First-principles data

When a nitrogen–scandium defect pair (N$_{\mathrm{i}}$–Sc$_{\mathrm{Ga}}$) in gallium nitride (charge 0, spin 1/2, about C1 symmetry, nucleus: Ga with 4 N at 1.91 to 1.96 Å, 4.39 Å from the atom with the most spin) is calculated with HSE06 hybrid DFT (remark: the isotropic part lacks core polarization), the A$_{iso}$(⁶⁹Ga) is 11.2 MHz and the ⁶⁹Ga anisotropic hyperfine parameter b (A∥ = a + 2b) is 1.44 MHz.
When a nitrogen–chlorine defect pair (N$_{\mathrm{O}}$–Cl$_{\mathrm{O}}$) in beta-gallium oxide (charge +1, spin 1/2, on the O site with 3 Ga at a mean 1.91 Å and the O site with 3 Ga at a mean 1.87 Å, about C1 symmetry, nucleus: Ga with 4 O at 1.82 to 1.88 Å, 3.4 Å from the atom with the most spin) is calculated with DD-PBE0 on HSE06 geometries (remark: the isotropic part lacks core polarization), the A$_{iso}$(⁶⁹Ga) is -6.78 MHz and the ⁶⁹Ga anisotropic hyperfine parameter b (A∥ = a + 2b) is 0.39 MHz.